Within DFT (r2SCAN), a Zn atom (bonded to 4 O; 3.17 Å from the defect) at interstitial H (charge +1; as a hydroxyl; nearest metals In at 2.6 Å, In at 2.6 Å, In at 2.7 Å, Zn at 2.8 Å and Zn at 2.9 Å) in amorphous In-Zn mixed oxide with a molar In-to-Zn ratio of 2:1 (remark: not checked against measurements; a learned potential made the glass; without the cell's charged background, about 0.2 eV higher per unit of positive charge; with the core hole its sign may differ) is found to have an initial-state chemical shift of the Zn 1s binding energy from its mean in the defect-free film of 0.30 eV and an initial-state zinc 1s core-electron binding energy minus that of the same atom without the defect of -0.01 eV.
A Zn atom (bonded to 4 O; 2.32 Å from the defect) at interstitial H (charge -1; as a hydroxyl; nearest metals Zn at 2.3 Å, In at 2.5 Å, Zn at 2.6 Å, In at 2.8 Å and In at 2.8 Å) in amorphous mixed oxide of indium, gallium and zinc in the atomic proportions 2:1:3 was studied in DFT (r2SCAN) (remark: not checked against measurements; a learned potential made the glass; it may ionize in a larger cell; metals trap two of the electrons, and in HSE06 such forms are almost never as stable as charge +1; without the cell's charged background, about 0.2 eV higher per unit of positive charge; with the core hole its sign may differ), where its initial-state chemical shift of the Zn 1s binding energy from its mean in the defect-free film equals 0.39 eV and its initial-state zinc 1s core-electron binding energy minus that of the same atom without the defect equals 0.13 eV.
A Zn atom (neighbours O at 1.90, 1.95, 1.97 and 2.04 Å; nearest metal Zn at 2.68 Å) in amorphous In-Zn oxide (In:Zn = 1:5) (defect-free, quenched sample 6) was studied in DFT (r2SCAN) (remark: not checked against measurements; a learned potential made the glass), where its initial-state chemical shift of the Zn 1s binding energy from its mean in the defect-free film equals -0.11 eV.
A Zn atom (bonded to 4 O; 3.03 Å from the defect) at an O vacancy holding one H (charge +1; as H on metal; the missing O was bonded to 4 Zn; nearest metals Zn at 1.8 Å, Zn at 1.9 Å, Zn at 2.6 Å, Zn at 2.7 Å and Zn at 3.1 Å) in amorphous Ga-Zn oxide (Ga:Zn = 1:5) was studied in DFT (r2SCAN) (remark: not checked against measurements; a learned potential made the glass; without the cell's charged background, about 0.2 eV higher per unit of positive charge; with the core hole its sign may differ), where its initial-state chemical shift of the Zn 1s binding energy from its mean in the defect-free film equals 0.47 eV and its initial-state zinc 1s core-electron binding energy minus that of the same atom without the defect equals -0.09 eV.
Within DFT (r2SCAN), a Zn atom (neighbours O at 1.93, 2.01 and 2.08 Å; H at 1.58 Å; nearest metal Zn at 3.07 Å; 1.58 Å from the defect) at two interstitial H from a split H2 (charge 0; as one H on metal and a hydroxyl; the metals nearest to either H are Zn at 1.6 Å, Ga at 2.5 Å, Zn at 2.5 Å, Ga at 3.2 Å and In at 3.7 Å) in amorphous InGaZnO4 with a low mass density of 4.75 g cm⁻³ (remark: not checked against measurements; a learned potential made the glass; with the core hole its sign may differ) is found to have an initial-state chemical shift of the Zn 1s binding energy from its mean in the defect-free film of -0.33 eV and an initial-state zinc 1s core-electron binding energy minus that of the same atom without the defect of -0.48 eV.
Within DFT (r2SCAN), a Zn atom (neighbours O at 1.92, 1.97, 1.97 and 2.14 Å; nearest metal Zn at 2.98 Å) in amorphous mixed oxide of indium, gallium and zinc in the atomic proportions 3:2:1 (defect-free, quenched sample 3) (remark: not checked against measurements; a learned potential made the glass) is found to have an initial-state chemical shift of the Zn 1s binding energy from its mean in the defect-free film of -0.10 eV.
Within DFT (r2SCAN), a Zn atom (bonded to 4 O; 3.57 Å from the defect) at an O vacancy (charge +2; the missing O was bonded to 2 Ga and 2 Zn; nearest metals Ga at 1.9 Å, Zn at 2.2 Å, Zn at 2.3 Å, Ga at 3.3 Å and Zn at 3.6 Å) in amorphous Ga-Zn mixed oxide with a molar Ga-to-Zn ratio of 1:1 (remark: not checked against measurements; a learned potential made the glass; includes a lasting rearrangement of the glass; without the cell's charged background, about 0.2 eV higher per unit of positive charge; with the core hole its sign may differ) is found to have an initial-state chemical shift of the Zn 1s binding energy from its mean in the defect-free film of -0.26 eV and an initial-state zinc 1s core-electron binding energy minus that of the same atom without the defect of 0.07 eV.
A Zn atom (with a share of the trapped electrons; neighbours O at 1.93, 1.98 and 1.99 Å; nearest metal Ga at 2.47 Å; 1.51 Å from the defect) at an O vacancy (charge 0; the missing O was bonded to 1 Ga and 2 Zn; nearest metals Ga at 1.5 Å, Zn at 1.5 Å, Zn at 2.1 Å, Ga at 3.2 Å and Zn at 3.4 Å) in amorphous Ga-Zn mixed oxide with a molar Ga-to-Zn ratio of 1:2 was studied in DFT (r2SCAN) (remark: not checked against measurements; a learned potential made the glass; with the core hole its sign may differ), where its initial-state chemical shift of the Zn 1s binding energy from its mean in the defect-free film equals 0.81 eV and its initial-state zinc 1s core-electron binding energy minus that of the same atom without the defect equals 1.10 eV.
A Zn atom (bonded to 5 O and 1 H; to 5 O without the defect; 1.82 Å from the defect) at interstitial H (charge -1; as H on metal; nearest metals Ga at 1.6 Å, Zn at 1.8 Å, Ga at 2.9 Å, Ga at 3.2 Å and Zn at 3.2 Å) in amorphous Ga-Zn oxide (Ga:Zn = 2:1) was studied in DFT (r2SCAN) (remark: not checked against measurements; a learned potential made the glass; usually not the lowest form at this charge; without the cell's charged background, about 0.2 eV higher per unit of positive charge; with the core hole its sign may differ), where its initial-state chemical shift of the Zn 1s binding energy from its mean in the defect-free film equals -0.01 eV and its initial-state zinc 1s core-electron binding energy minus that of the same atom without the defect equals 0.09 eV.
Within DFT (r2SCAN), a Zn atom (bonded to 4 O; 3.39 Å from the defect) at interstitial H (charge -1; as a hydroxyl; nearest metals Zn at 2.5 Å, Zn at 2.5 Å, Zn at 2.7 Å, Ga at 2.8 Å and In at 3.1 Å) in amorphous In-Ga-Zn oxide (In:Ga:Zn = 1:1:2) (remark: not checked against measurements; a learned potential made the glass; it may ionize in a larger cell; metals trap two of the electrons, and in HSE06 such forms are almost never as stable as charge +1; includes a lasting rearrangement of the glass; without the cell's charged background, about 0.2 eV higher per unit of positive charge; with the core hole its sign may differ) is found to have an initial-state chemical shift of the Zn 1s binding energy from its mean in the defect-free film of -0.22 eV and an initial-state zinc 1s core-electron binding energy minus that of the same atom without the defect of -0.34 eV.
Within DFT (r2SCAN), a Zn atom (bonded to 5 O; 3.92 Å from the defect) at an O vacancy holding one H (charge -1; as H on metal; the missing O was bonded to 1 In, 2 Ga and 1 Zn; nearest metals Ga at 1.7 Å, Zn at 2.1 Å, In at 2.3 Å, Ga at 2.6 Å and Ga at 3.4 Å) in amorphous mixed oxide of indium, gallium and zinc in the atomic proportions 1:4:1 (remark: not checked against measurements; a learned potential made the glass; metals trap two of the electrons, and in HSE06 such forms are almost never as stable as charge +1; includes a lasting rearrangement of the glass; without the cell's charged background, about 0.2 eV higher per unit of positive charge; with the core hole its sign may differ) is found to have an initial-state chemical shift of the Zn 1s binding energy from its mean in the defect-free film of -0.20 eV and an initial-state zinc 1s core-electron binding energy minus that of the same atom without the defect of 0.01 eV.
A Zn atom (bonded to 2 O and 1 H; to 3 O without the defect; 1.48 Å from the defect) at an O vacancy holding one H (charge -1; as H on metal; the missing O was bonded to 1 Ga and 3 Zn; nearest metals Zn at 1.5 Å, Ga at 1.7 Å, Zn at 2.0 Å, Zn at 2.3 Å and Ga at 3.5 Å) in amorphous In-Ga-Zn oxide (In:Ga:Zn = 1:3:6) was studied in DFT (r2SCAN) (remark: not checked against measurements; a learned potential made the glass; metals trap two of the electrons, and in HSE06 such forms are almost never as stable as charge +1; without the cell's charged background, about 0.2 eV higher per unit of positive charge; with the core hole its sign may differ), where its initial-state chemical shift of the Zn 1s binding energy from its mean in the defect-free film equals 0.84 eV and its initial-state zinc 1s core-electron binding energy minus that of the same atom without the defect equals 0.18 eV.
Within DFT (r2SCAN), a Zn atom (neighbours O at 1.98, 2.01 and 2.02 Å; H at 1.63 Å; nearest metal Zn at 2.68 Å; 1.63 Å from the defect) at an O vacancy holding one H (charge +1; as H on metal; the missing O was bonded to 3 Zn; nearest metals Zn at 1.7 Å, Zn at 1.8 Å, Zn at 2.7 Å, Zn at 2.9 Å and Zn at 3.2 Å) in amorphous In-Zn oxide (In:Zn = 1:2) (remark: not checked against measurements; a learned potential made the glass; without the cell's charged background, about 0.2 eV higher per unit of positive charge; with the core hole its sign may differ) is found to have an initial-state chemical shift of the Zn 1s binding energy from its mean in the defect-free film of 1.03 eV and an initial-state zinc 1s core-electron binding energy minus that of the same atom without the defect of 0.86 eV.
Within DFT (r2SCAN), a Zn atom (bonded to 5 O; 3.77 Å from the defect) at an O vacancy with one H 3.7 Å away (charge +1; as H on metal; the missing O was bonded to 3 In and 1 Zn; the metals nearest to the vacant site are Zn at 1.6 Å, In at 2.1 Å, In at 2.6 Å, Zn at 3.0 Å and In at 3.0 Å) in amorphous mixed oxide of indium, gallium and zinc in the atomic proportions 5:1:3 (remark: not checked against measurements; a learned potential made the glass; without the cell's charged background, about 0.2 eV higher per unit of positive charge; with the core hole its sign may differ) is found to have an initial-state chemical shift of the Zn 1s binding energy from its mean in the defect-free film of -0.44 eV and an initial-state zinc 1s core-electron binding energy minus that of the same atom without the defect of -0.13 eV.
Within DFT (r2SCAN), a Zn atom (bonded to 4 O; 2.76 Å from the defect) at interstitial H (charge -1; as H on metal; nearest metals Zn at 1.7 Å, Zn at 1.8 Å, Zn at 2.8 Å, Zn at 3.1 Å and In at 3.5 Å) in amorphous In-Zn mixed oxide with a molar In-to-Zn ratio of 1:1 (remark: not checked against measurements; a learned potential made the glass; usually not the lowest form at this charge; without the cell's charged background, about 0.2 eV higher per unit of positive charge; with the core hole its sign may differ) is found to have an initial-state chemical shift of the Zn 1s binding energy from its mean in the defect-free film of 0.14 eV and an initial-state zinc 1s core-electron binding energy minus that of the same atom without the defect of -0.09 eV.
Within DFT (r2SCAN), a Zn atom (neighbours O at 1.94, 1.96 and 2.05 Å; H at 1.66 Å; nearest metal Ga at 2.91 Å; 1.66 Å from the defect) at an O vacancy holding one H (charge +1; as H on metal; the missing O was bonded to 1 In and 2 Zn; nearest metals Zn at 1.9 Å, In at 1.9 Å, Zn at 1.9 Å, Ga at 3.5 Å and Ga at 3.7 Å) in amorphous mixed oxide of indium, gallium and zinc in the atomic proportions 1:2:1 (remark: not checked against measurements; a learned potential made the glass; includes a lasting rearrangement of the glass; without the cell's charged background, about 0.2 eV higher per unit of positive charge; with the core hole its sign may differ) is found to have an initial-state chemical shift of the Zn 1s binding energy from its mean in the defect-free film of 0.79 eV and an initial-state zinc 1s core-electron binding energy minus that of the same atom without the defect of 0.79 eV.